First-principles data

compound	symmetry	method	result
TiCoPd	C2/m	r²SCAN + SOC	magnetic anisotropy constant 0.17 MJ/m³; magnetic anisotropy energy 0.044 meV per magnetic atom
Hf4Fe5Al	P4/mmm	r2SCAN meta-GGA	Curie Weiss temperature 486 K; magnon bandwidth 486 meV; spin wave stiffness 1930 meV Å²; exchange stiffness 13 pJ/m